Simulation summary

hexagonal Mg$_{2}$Ni (uniaxial [0001] strain of -3%, laterally clamped) was studied in EAM (force field) (remark: doubtful: it relaxed to a cell whose proportions differ from the given one's by over 8%), where its total energy per atom referenced to zero strain equals 4.776 meV per atom and its applied uniaxial stress (σ > 0 for tension) equals -2.790 GPa.